Calculated properties

RbTlCl [#63] was studied in r²SCAN+rVV10, where its volume equals 34 Å³/atom.
NaMo6Te8 [#148] was studied in r²SCAN, where its volume equals 26 Å³/atom.
Rb3TlCl4 [#123] was studied in r²SCAN, where its electronic permittivity equals 3.08.
Within r²SCAN, NaCaBO3 [#12] is found to have a density of 2.74 g/cm³, an energy above competing phases of 47 meV/atom and a cohesive energy of 5.71 eV/atom.
CdNbO3 [I4122] was studied in r²SCAN, where its energy of formation equals -2.2 eV/atom.
Within r²SCAN, for the best-conducting or the mean polarisation, Au3Cd5 [I4/mcm] (remark: above a zero of ε1 at 7.63 eV that is too damped to count) is found to have an energy of the lowest plasmon for the best-conducting or the mean polarisation of 9.07 eV.
Within r²SCAN+rVV10, LaRuGe [#129] is found to have a volume of 22 Å³/atom.
Within r²SCAN+rVV10, Sr2CuSbBr2 [R3m] is found to have a net moment of 0.0 μB/atom.
Within r²SCAN, Ba3Ge4Ta6O26 [#189] is found to have a calculated band gap of 3.5 eV.
Within r²SCAN, Ca2WH7 [#12] is found to have a density of 4.07 g/cm³, an energy above competing phases of 16 meV/atom and a cohesive energy of 3.24 eV/atom.
BaO [#194] was studied in r²SCAN, of the electrons alone, at long wavelengths, where its refractive index equals 2.011 and its birefringence equals 0.028. As measured, BaO (rock-salt, Fm-3m) has a refractive index of 1.98 (at 589 nm).
YCu [#63] was studied in r²SCAN, where its net moment equals 0.0 μB/atom.
Within r²SCAN, LaY2Si2 [#139] is found to have a highest vibration at Γ, without the longitudinal shift of 272 cm⁻¹, a lowest optical vibration of 57 cm⁻¹ and a frequency of La in step with its own copies of 58 cm⁻¹.
Within r²SCAN+rVV10, SrGe2Se3 [P-3m1] is found to have a volume of 25 Å³/atom.
Within r²SCAN+rVV10, GeIr2Se2S [#7] is found to have a volume of 17 Å³/atom.
Within r²SCAN, for the best-conducting or the mean polarisation, TiRh [#63] (wavelength: 633, thickness: 10) is found to have an energy of the lowest plasmon for the best-conducting or the mean polarisation of 11.17 eV.
matlockite-type CaHBr was studied in PBEsol's bands and phonons, by Fröhlich's formula, where its Fröhlich coupling α of the more strongly coupled carrier equals 2.5.
Au2Bi [Fd-3m] was studied in r²SCAN, where its density equals 15.49 g/cm³, its energy above competing phases equals 27 meV/atom, its cohesive energy equals 3.02 eV/atom and its states at Fermi level equals 0.21 per eV per atom. When it is measured, the density is 15.891 g/cm³ (maldonite, Cu2Mg type, 298 K, X-ray density).
Ba3PbO4 [#160] was studied in r²SCAN+rVV10, where its volume equals 20 Å³/atom.
Within DD-r²SCANH with spin-orbit coupling, Sr2ZnO2Br2 [#139] is found to have a calculated band gap of 4.5 eV.
Within r²SCAN, Cd(HCO2)2 [#44] is found to have an energy of formation of -1.0 eV/atom.
Within r²SCAN with independent particles and HSE06's gap, where absorption reaches 1 per μm, LiCaAl3N4 [I41/a] (remark: by direct transitions alone, 0.47 eV above the indirect gap) is found to have a photon energy at which absorption reaches 1 per μm of 4.74 eV.
Within r²SCAN+rVV10, Ca5MgP4 [#31] is found to have a density of 2.38 g/cm³, an energy above competing phases of 37 meV/atom and a cohesive energy of 3.97 eV/atom.
Within HSE06, ZnGaSnP3 [#8] is found to have a calculated band gap of 1.8 eV.
Sr8Al12O21Te2 [Cm] was studied in an independent-particle absorption spectrum (r²SCAN, shifted to HSE06's gap), where its birefringence at 589 nm equals 0.058, its refractive index at 589 nm equals 1.88 and its calculated height of the onset of absorption above the band gap equals 0.01 eV.
Within r²SCAN, YZr2Re [#225] is found to have a volume of 21 Å³/atom.
PbLa2Se4 [#122] was studied in HSE06, where its calculated least direct gap equals 2.53 eV, its calculated band gap with spin-orbit coupling equals 2.13 eV, its density equals 7.00 g/cm³ and its energy above competing phases equals 19 meV/atom. Measurements on PbLa2Se4 (I-43d) find a band gap of 1.26 eV (p-type).
Within r²SCAN+rVV10, SrSnSiS4 [Ama2] is found to have a density of 3.57 g/cm³, an energy above competing phases of 9 meV/atom and a cohesive energy of 4.44 eV/atom.
Li2Be3Si [P63/mmc] was studied in r²SCAN, where its resistivity at 300 K of a square wire 8 nm wide in r2SCAN equals 37.7 μΩ cm.
AgBiF4 [#141] was studied in the Bethe-Salpeter equation (on r²SCAN's bands), where its binding energy of the lowest singlet exciton by the Bethe-Salpeter equation equals 1.692 eV, its height of the first bright exciton above the lowest singlet equals 1044 meV, its total oscillator strength of the first bright exciton equals 0.49 per nm³, its best-polarised oscillator strength of the first bright exciton equals 0.7 per nm³ and its height of the lowest singlet exciton above the lowest triplet equals 356.4 meV.
Within r²SCAN, HgInPb [#156] is found to have a density of 10.34 g/cm³, an energy above competing phases of 27 meV/atom, a cohesive energy of 1.88 eV/atom and a states at Fermi level of 0.40 per eV per atom.
GaAl2 [#187] was studied in r²SCAN, where its volume equals 16 Å³/atom.